compound  space group  system  theory  remark  result  experiment
HfMnSb$_2$  P-3m1  -  HSE06  without LO-TO splitting  top optical phonon 184 cm-1  -
CrFe3S4  P-43m  -  PBEsol  -  net moment 0.19 μB/atom  -
GaAlSSe$_2$  P1  -  rSCAN  doubtful: it includes the strain energy of another functional's geometry  energy relative to the Pmm2 order 1.161 meV/atom  -
AgGaSe2  P3m1  -  HSE06  -  computed smallest direct gap 1.045 eV  AgGaSe2 (I-42d): band gap = 1.83 eV (direct)
Al2 Co1 Dy1  No. 63  -  PBEsol  -  energy of formation -0.53 eV/atom  -
Fe$_3$Zn$_2$Ge  R-3m  -  PET-OMat-S (machine-learned potential)  -  volume 13.5 Å³/atom  -
ZnNiCoZr  F222  -  PBEsol  doubtful: it relaxed to a cell whose proportions differ from the given one's by over 8%  density of states within about 0.2 eV of the Fermi level 0.760 states/eV per atom; mean Fermi velocity 3.138 10⁵ m/s  -
UPdSb2  P4/nmm  +1% biaxial strain in the (001) plane  LDA  -  net moment 0.00 μB/atom  -
C$_{16}$H$_{10}$HgN$_4$O$_2$  P-1  -  rVV10  -  mean electron mass 1.03 m_e  -
BiNa$_2$Cs  Fm-3m  -  HSEsol  -  volume 33.3 Å³/atom  -
HgLaSbS  R-3m  (0001) biaxial strain, ε$_∥$ = -3.6%, ε$_⊥$ = 0  PET-OMat-S+D3(BJ) (machine-learned potential)  -  energy relative to the unstrained cell 34.68 meV/atom; mean in-plane stress, positive in tension -5.952 GPa  -
V$_4$HfC$_5$  R-3m  -  GFN1-xTB (tight binding)  -  volume 9.3 Å³/atom  -